Calculated properties

Task: estimate the LDA result for stannite Cu$_{2}$HgGeS$_{4}$ (+2% equibiaxial strain in (100), other strain components zero).
Answer: energy relative to the unstrained cell 8.353 meV/atom and mean in-plane stress, positive in tension 3.390 GPa

Q: What does MACE-MPA-0 (machine-learned potential) give for pyrite-type PbO$_{2}$ ([001] axis strained by +4.5%, remaining dimensions unchanged)?
A: The energy relative to the unstrained cell is 17.21 meV/atom and the uniaxial stress, positive in tension is 8.692 GPa.

Task: estimate the r2SCAN+rVV10 result for Cu$_{2}$CrSe$_{4}$ [I-42m] ([001] axis strained by +2%, remaining dimensions unchanged).
Answer: energy relative to the unstrained cell 0.754 meV/atom and uniaxial stress, positive in tension 0.611 GPa

Task: estimate the PET-OMat-S+D3(BJ) (machine-learned potential) result for laitakarite (Bi$_{4}$Se$_{3}$) (-1.2% uniaxial deformation along [0001]).
Answer: energy relative to the unstrained cell 0.322 meV/atom and uniaxial stress, positive in tension -0.280 GPa

Task: estimate the GGA-PBEsol result for β-cristobalite SiO2 [I-42d] (+4.5% shear strain between [100] and [001]).
Answer: energy relative to the unstrained cell 2.248 meV/atom and shear stress 1.118 GPa

Task: estimate the WC result for W [Im-3m] (-2.25% uniaxial strain along [111], other dimensions held) (remark: doubtful).
Answer: energy relative to the unstrained cell 14.42 meV/atom

Q: What does MACE-MPA-0 (machine-learned potential) give for ThZrTiO$_{6}$ [Cm] (-1.6% uniaxial deformation along [100])?
A: The energy relative to the unstrained cell is 1.620 meV/atom and the uniaxial stress, positive in tension is -2.217 GPa.

Task: estimate the MACE-MPA-0 (machine-learned potential) result for BaMg$_{2}$LaFe [P4/mmm] (biaxially strained by -1% in the (001) plane).
Answer: energy relative to the unstrained cell 1.213 meV/atom and mean in-plane stress, positive in tension -0.678 GPa

Q: What does GGA-PBEsol give for PbZrO$_{3}$ [P2$_{1}$/m] (+1.2% uniaxial deformation along [010])?
A: The energy relative to the unstrained cell is 0.766 meV/atom and the uniaxial stress, positive in tension is 1.677 GPa.

Q: What does PET-OMat-S (machine-learned potential) give for Ag5Se2Cl [C2/m] (+2.4% biaxial strain in the (001) plane, other dimensions held)?
A: The energy relative to the unstrained cell is 7.333 meV/atom and the mean in-plane stress, positive in tension is 2.062 GPa.

Q: What does GGA-PBEsol give for Cu$_{2}$ZnGeTe$_{4}$ [Ama2] (-0.75% uniaxial deformation along [010])?
A: The energy relative to the unstrained cell is 0.341 meV/atom and the uniaxial stress, positive in tension is -0.519 GPa.

Task: estimate the CHGNet 0.3.0 (machine-learned potential) result for rock-salt SnSe (biaxially strained by +1.5% in the (111) plane).
Answer: energy relative to the unstrained cell 0.314 meV/atom and mean in-plane stress, positive in tension 0.102 GPa